Crystal, System, Functional, Remark, "Monolayer thickness (from the uncoated surface's top atom to the molecules', not counting H) [Å]"
unmodified platinum (111), "ordered monolayer of the phosphonic acid C18H39O3P (R-PO(OH)2 → RPO3H* + ½ H2, R = octadecyl), surface density 4.28 molecules per nm², 2 in each cell", rev-vdW-DF2, this kind of calculation missed its lab check, 21.0
"ZrO2(-111) (monoclinic), hydroxylated, 4.5 bridging OH·nm⁻²", "ordered monolayer of the aminosilane C10H17NSi (O-H* + R-SiMe2(NMe2) → O-SiMe2R* + HNMe2, R = phenyl), surface density 2.25 molecules per nm², 1 in each cell", rev-vdW-DF2, this kind of calculation missed its lab check, 4.1
bare rutile SnO2(110), "ordered monolayer of the phosphonic acid C8H19O3P (R-PO(OH)2 → RPO3H* + H*, R = octyl, H* on a surface anion), 3.11 molecules per nm², 2 per cell", rev-vdW-DF2, "this kind of calculation missed its lab check; sensitive to the slab's thickness; a proton has passed between the heads, so the equation gives their average form", 7.6
bare Ag(111), "ordered monolayer of the carboxylic acid C11H5F17O2 (R-COOH → RCOO* + ½ H2, R = 1H,1H,2H,2H-perfluorodecyl), 2.32 molecules per nm², 1 per cell", rev-vdW-DF2, this kind of calculation missed its lab check, 10.7
clean AlN(10-10) surface, "ordered monolayer of the carboxylic acid C3H6O2 (R-COOH → RCOO* + H*, R = ethyl, H* on a surface anion), surface density 3.24 molecules per nm², 1 in each cell", rev-vdW-DF2, this kind of calculation missed its lab check, 3.7
unmodified nickel (111), "ordered monolayer of the thiol C6H6S (R-SH → RS* + ½ H2, R = phenyl), surface density 4.81 molecules per nm², 2 in each cell", rev-vdW-DF2, this kind of calculation missed its lab check, 5.8
clean wurtzite ZnO(10-10), "ordered monolayer of the thiol C11H24S (R-SH → RS* + H*, R = undecyl, H* on a surface anion), surface density 3.98 molecules per nm², 2 in each cell", rev-vdW-DF2, this kind of calculation missed its lab check, 11.8
clean NiAl(110) surface, "ordered monolayer of the carboxylic acid C9H18O2 (R-COOH → RCOO* + ½ H2, R = octyl), surface density 4.33 molecules per nm², 1 in each cell", rev-vdW-DF2, this kind of calculation missed its lab check, 10.6
unmodified tantalum (110), "ordered monolayer of the phosphonic acid C2H7O3P (R-PO(OH)2 → RPO3H* + ½ H2, R = ethyl), surface density 5.21 molecules per nm², 2 in each cell", rev-vdW-DF2, this kind of calculation missed its lab check, 5.5
bare anatase TiO2(101), "ordered monolayer of the carboxylic acid C13H23F3O2 (R-COOH → RCOO* + H*, R = 12,12,12-trifluorododecyl, H* on a surface anion), 3.45 molecules per nm², 2 per cell", rev-vdW-DF2, this kind of calculation missed its lab check, 13.1
clean RuAl(110) surface, "ordered monolayer of the alcohol C18H38O (R-OH → RO* + ½ H2, R = octadecyl), surface density 3.19 molecules per nm², 2 in each cell", rev-vdW-DF2, this kind of calculation missed its lab check; r2SCAN+rVV10's magnetism here may be an artefact, 14.6
unmodified rhodium (111), "ordered monolayer of the phosphonic acid C12H11O3P (R-PO(OH)2 → RPO3H* + ½ H2, R = biphenyl-4-yl), surface density 4.6 molecules per nm², 2 in each cell", rev-vdW-DF2, this kind of calculation missed its lab check, 11.3